We ran DFT-PBEsol on the (110) surface of ErAu2In (Fm-3m) (4.9 Å film) and found that its mean distance to the closest neighbouring atom is 2.898 Å, its vertical distance between the film's topmost and bottommost nuclei is 2.532 Å and its shortest interatomic contact is 2.891 Å.